First-principles data

Task: estimate the scalar-relativistic r2SCAN result for the Sc + Sb system (two neutral atoms in free space) (lowest-energy electronic state found).
Answer: energy spacing of the two most stable electronic configurations identified at an interatomic distance of 1 Å 0.93 eV, energy spacing of the two most stable electronic configurations identified at an interatomic distance of 1.1 Å 0.85 eV, energy spacing of the two most stable electronic configurations identified at an interatomic distance of 1.2 Å 0.43 eV, energy spacing of the two most stable electronic configurations identified at an interatomic distance of 1.3 Å 0.47 eV, energy spacing of the two most stable electronic configurations identified at an interatomic distance of 1.4 Å 0.51 eV and energy spacing of the two most stable electronic configurations identified at an interatomic distance of 1.5 Å 0.40 eV

Q: What does scalar-relativistic r2SCAN give for the H + Sc system (two neutral atoms in free space) (lowest-energy electronic state found)?
A: The energy spacing of the two most stable electronic configurations identified at an interatomic distance of 1.2 Å is 0.26 eV, the energy spacing of the two most stable electronic configurations identified at an interatomic distance of 1.3 Å is 0.10 eV and the energy spacing of the two most stable electronic configurations identified at an interatomic distance of 1.4 Å is 0.04 eV.

Task: estimate the scalar-relativistic r2SCAN result for an isolated pair of neutral Ba and Bi atoms (lowest electronic state found).
Answer: energy spacing of the two most stable electronic configurations identified at an interatomic distance of 1.1 Å 0.89 eV, energy spacing of the two most stable electronic configurations identified at an interatomic distance of 1.2 Å 0.03 eV, energy spacing of the two most stable electronic configurations identified at an interatomic distance of 1.3 Å 0.36 eV, energy spacing of the two most stable electronic configurations identified at an interatomic distance of 1.4 Å 0.37 eV, energy spacing of the two most stable electronic configurations identified at an interatomic distance of 1.5 Å 0.16 eV and energy spacing of the two most stable electronic configurations identified at an interatomic distance of 1.6 Å 0.11 eV

Q: What does scalar-relativistic r2SCAN give for the Sb + Hf system (two neutral atoms in free space) (lowest-energy electronic state found)?
A: The energy spacing of the two most stable electronic configurations identified at an interatomic distance of 2 Å is 0.55 eV, the energy spacing of the two most stable electronic configurations identified at an interatomic distance of 2.2 Å is 0.62 eV and the energy spacing of the two most stable electronic configurations identified at an interatomic distance of 2.4 Å is 0.55 eV.

Task: estimate the scalar-relativistic r2SCAN result for an isolated pair of neutral S and W atoms (lowest electronic state found).
Answer: energy spacing of the two most stable electronic configurations identified at an interatomic distance of 0.8 Å 0.10 eV, energy spacing of the two most stable electronic configurations identified at an interatomic distance of 0.9 Å 0.71 eV, energy spacing of the two most stable electronic configurations identified at an interatomic distance of 1.1 Å 0.03 eV, energy spacing of the two most stable electronic configurations identified at an interatomic distance of 1.2 Å 0.10 eV, energy spacing of the two most stable electronic configurations identified at an interatomic distance of 1.3 Å 0.80 eV and energy spacing of the two most stable electronic configurations identified at an interatomic distance of 1.4 Å 0.81 eV

Task: estimate the scalar-relativistic r2SCAN result for the S + La system (two neutral atoms in free space) (lowest-energy electronic state found).
Answer: energy spacing of the two most stable electronic configurations identified at an interatomic distance of 2.2 Å 0.58 eV

Q: What does scalar-relativistic r2SCAN give for an isolated pair of neutral P and Co atoms (lowest electronic state found)?
A: The energy spacing of the two most stable electronic configurations identified at an interatomic distance of 2 Å is 0.08 eV.

Task: estimate the scalar-relativistic r2SCAN result for an isolated pair of neutral Ti and Sr atoms (lowest electronic state found).
Answer: energy spacing of the two most stable electronic configurations identified at an interatomic distance of 1.2 Å 1 eV, energy spacing of the two most stable electronic configurations identified at an interatomic distance of 1.3 Å 0.92 eV, energy spacing of the two most stable electronic configurations identified at an interatomic distance of 1.4 Å 0.73 eV, energy spacing of the two most stable electronic configurations identified at an interatomic distance of 1.5 Å 0.58 eV, energy spacing of the two most stable electronic configurations identified at an interatomic distance of 1.6 Å 0.48 eV and energy spacing of the two most stable electronic configurations identified at an interatomic distance of 1.8 Å 0.03 eV

Q: What does scalar-relativistic r2SCAN give for the V + Rb system (two neutral atoms in free space) (lowest-energy electronic state found)?
A: The energy spacing of the two most stable electronic configurations identified at an interatomic distance of 0.7 Å is 0.04 eV, the energy spacing of the two most stable electronic configurations identified at an interatomic distance of 0.8 Å is 0.10 eV, the energy spacing of the two most stable electronic configurations identified at an interatomic distance of 0.9 Å is 0.54 eV, the energy spacing of the two most stable electronic configurations identified at an interatomic distance of 1 Å is 0.50 eV, the energy spacing of the two most stable electronic configurations identified at an interatomic distance of 1.1 Å is 0.77 eV and the energy spacing of the two most stable electronic configurations identified at an interatomic distance of 1.6 Å is 0.79 eV.

Task: estimate the scalar-relativistic r2SCAN result for an isolated pair of neutral Pd and Lu atoms (lowest electronic state found).
Answer: energy spacing of the two most stable electronic configurations identified at an interatomic distance of 1.5 Å 0.36 eV, energy spacing of the two most stable electronic configurations identified at an interatomic distance of 1.6 Å 0.55 eV and energy spacing of the two most stable electronic configurations identified at an interatomic distance of 1.8 Å 0.86 eV

Q: What does scalar-relativistic r2SCAN give for an isolated pair of neutral V and Y atoms (lowest electronic state found)?
A: The energy spacing of the two most stable electronic configurations identified at an interatomic distance of 1.8 Å is 0.13 eV, the energy spacing of the two most stable electronic configurations identified at an interatomic distance of 2 Å is 0.02 eV and the energy spacing of the two most stable electronic configurations identified at an interatomic distance of 2.2 Å is 0.15 eV.

Task: estimate the scalar-relativistic r2SCAN result for an isolated pair of neutral Ni and Bi atoms (lowest electronic state found).
Answer: energy spacing of the two most stable electronic configurations identified at an interatomic distance of 0.8 Å 0.27 eV, energy spacing of the two most stable electronic configurations identified at an interatomic distance of 0.9 Å 0.66 eV, energy spacing of the two most stable electronic configurations identified at an interatomic distance of 1 Å 0.50 eV, energy spacing of the two most stable electronic configurations identified at an interatomic distance of 1.1 Å 0.86 eV, energy spacing of the two most stable electronic configurations identified at an interatomic distance of 1.2 Å 0.04 eV and energy spacing of the two most stable electronic configurations identified at an interatomic distance of 1.3 Å 0.67 eV

Task: estimate the scalar-relativistic r2SCAN result for the Na + As system (two neutral atoms in free space) (lowest-energy electronic state found).
Answer: energy spacing of the two most stable electronic configurations identified at an interatomic distance of 1.6 Å 0.04 eV, energy spacing of the two most stable electronic configurations identified at an interatomic distance of 1.8 Å 0.53 eV, energy spacing of the two most stable electronic configurations identified at an interatomic distance of 2 Å 0.05 eV, energy spacing of the two most stable electronic configurations identified at an interatomic distance of 2.2 Å 0.29 eV and energy spacing of the two most stable electronic configurations identified at an interatomic distance of 2.4 Å 0.51 eV

Task: estimate the scalar-relativistic r2SCAN result for the Ir + Tl system (two neutral atoms in free space) (lowest-energy electronic state found).
Answer: energy spacing of the two most stable electronic configurations identified at an interatomic distance of 0.5 Å 0.02 eV, energy spacing of the two most stable electronic configurations identified at an interatomic distance of 1.8 Å 0.20 eV, energy spacing of the two most stable electronic configurations identified at an interatomic distance of 2 Å 0.55 eV, energy spacing of the two most stable electronic configurations identified at an interatomic distance of 2.2 Å 0.40 eV and energy spacing of the two most stable electronic configurations identified at an interatomic distance of 2.4 Å 0.33 eV

Task: estimate the scalar-relativistic r2SCAN result for an isolated pair of neutral K and Pb atoms (lowest electronic state found).
Answer: energy spacing of the two most stable electronic configurations identified at an interatomic distance of 0.9 Å 0.38 eV, energy spacing of the two most stable electronic configurations identified at an interatomic distance of 1.4 Å 1 eV, energy spacing of the two most stable electronic configurations identified at an interatomic distance of 1.5 Å 0.87 eV, energy spacing of the two most stable electronic configurations identified at an interatomic distance of 1.6 Å 0.77 eV, energy spacing of the two most stable electronic configurations identified at an interatomic distance of 1.8 Å 0.59 eV and energy spacing of the two most stable electronic configurations identified at an interatomic distance of 2 Å 0.28 eV

Q: What does scalar-relativistic r2SCAN give for the Sr + Ba system (two neutral atoms in free space) (lowest-energy electronic state found)?
A: The energy spacing of the two most stable electronic configurations identified at an interatomic distance of 2 Å is 0.34 eV, the energy spacing of the two most stable electronic configurations identified at an interatomic distance of 2.2 Å is 0.64 eV, the energy spacing of the two most stable electronic configurations identified at an interatomic distance of 2.4 Å is 0.67 eV, the energy spacing of the two most stable electronic configurations identified at an interatomic distance of 2.6 Å is 0.51 eV, the energy spacing of the two most stable electronic configurations identified at an interatomic distance of 2.8 Å is 0.45 eV and the energy spacing of the two most stable electronic configurations identified at an interatomic distance of 3 Å is 0.43 eV.

Q: What does scalar-relativistic r2SCAN give for the S + Re system (two neutral atoms in free space) (lowest-energy electronic state found)?
A: The energy spacing of the two most stable electronic configurations identified at an interatomic distance of 0.9 Å is 0.54 eV, the energy spacing of the two most stable electronic configurations identified at an interatomic distance of 1 Å is 0.18 eV, the energy spacing of the two most stable electronic configurations identified at an interatomic distance of 1.2 Å is 0.14 eV, the energy spacing of the two most stable electronic configurations identified at an interatomic distance of 1.4 Å is 0.90 eV, the energy spacing of the two most stable electronic configurations identified at an interatomic distance of 1.5 Å is 0.60 eV and the energy spacing of the two most stable electronic configurations identified at an interatomic distance of 1.6 Å is 0.31 eV.

Task: estimate the scalar-relativistic r2SCAN result for the O + In system (two neutral atoms in free space) (lowest-energy electronic state found).
Answer: energy spacing of the two most stable electronic configurations identified at an interatomic distance of 0.7 Å 0.24 eV, energy spacing of the two most stable electronic configurations identified at an interatomic distance of 0.8 Å 0.71 eV, energy spacing of the two most stable electronic configurations identified at an interatomic distance of 0.9 Å 0.86 eV, energy spacing of the two most stable electronic configurations identified at an interatomic distance of 1 Å 0.02 eV and energy spacing of the two most stable electronic configurations identified at an interatomic distance of 1.8 Å 0.81 eV

Task: estimate the scalar-relativistic r2SCAN result for the Sn + Tl system (two neutral atoms in free space) (lowest-energy electronic state found).
Answer: energy spacing of the two most stable electronic configurations identified at an interatomic distance of 0.4 Å 0.59 eV, energy spacing of the two most stable electronic configurations identified at an interatomic distance of 0.45 Å 0.64 eV, energy spacing of the two most stable electronic configurations identified at an interatomic distance of 0.5 Å 0.19 eV, energy spacing of the two most stable electronic configurations identified at an interatomic distance of 0.6 Å 0.09 eV, energy spacing of the two most stable electronic configurations identified at an interatomic distance of 0.8 Å 0.03 eV and energy spacing of the two most stable electronic configurations identified at an interatomic distance of 0.9 Å 0.62 eV

Q: What does scalar-relativistic r2SCAN give for an isolated pair of neutral Co and Au atoms (lowest electronic state found)?
A: The energy spacing of the two most stable electronic configurations identified at an interatomic distance of 0.6 Å is 0.43 eV, the energy spacing of the two most stable electronic configurations identified at an interatomic distance of 0.7 Å is 0.22 eV, the energy spacing of the two most stable electronic configurations identified at an interatomic distance of 0.8 Å is 0.16 eV, the energy spacing of the two most stable electronic configurations identified at an interatomic distance of 0.9 Å is 0.06 eV, the energy spacing of the two most stable electronic configurations identified at an interatomic distance of 1 Å is 0.07 eV and the energy spacing of the two most stable electronic configurations identified at an interatomic distance of 1.1 Å is 0.02 eV.

Task: estimate the scalar-relativistic r2SCAN result for the B + Hf system (two neutral atoms in free space) (lowest-energy electronic state found).
Answer: energy spacing of the two most stable electronic configurations identified at an interatomic distance of 0.15 Å 0.95 eV, energy spacing of the two most stable electronic configurations identified at an interatomic distance of 0.2 Å 0.92 eV, energy spacing of the two most stable electronic configurations identified at an interatomic distance of 0.25 Å 0.63 eV, energy spacing of the two most stable electronic configurations identified at an interatomic distance of 0.3 Å 0.06 eV, energy spacing of the two most stable electronic configurations identified at an interatomic distance of 0.35 Å 0.96 eV and energy spacing of the two most stable electronic configurations identified at an interatomic distance of 0.7 Å 0.65 eV

Q: What does scalar-relativistic r2SCAN give for the Nb + Sn system (two neutral atoms in free space) (lowest-energy electronic state found)?
A: The energy spacing of the two most stable electronic configurations identified at an interatomic distance of 1.4 Å is 0.89 eV, the energy spacing of the two most stable electronic configurations identified at an interatomic distance of 2 Å is 0.65 eV, the energy spacing of the two most stable electronic configurations identified at an interatomic distance of 2.2 Å is 0.34 eV and the energy spacing of the two most stable electronic configurations identified at an interatomic distance of 2.4 Å is 0.07 eV.

Q: What does scalar-relativistic r2SCAN give for the Mn + Bi system (two neutral atoms in free space) (lowest-energy electronic state found)?
A: The energy spacing of the two most stable electronic configurations identified at an interatomic distance of 1.2 Å is 0.29 eV, the energy spacing of the two most stable electronic configurations identified at an interatomic distance of 1.3 Å is 0.18 eV, the energy spacing of the two most stable electronic configurations identified at an interatomic distance of 1.4 Å is 0.22 eV, the energy spacing of the two most stable electronic configurations identified at an interatomic distance of 1.5 Å is 0.34 eV, the energy spacing of the two most stable electronic configurations identified at an interatomic distance of 1.6 Å is 0.35 eV and the energy spacing of the two most stable electronic configurations identified at an interatomic distance of 1.8 Å is 0.21 eV.

Task: estimate the scalar-relativistic r2SCAN result for the Si + Kr system (two neutral atoms in free space) (lowest-energy electronic state found).
Answer: energy spacing of the two most stable electronic configurations identified at an interatomic distance of 0.9 Å 0.60 eV and energy spacing of the two most stable electronic configurations identified at an interatomic distance of 2.8 Å 0.78 eV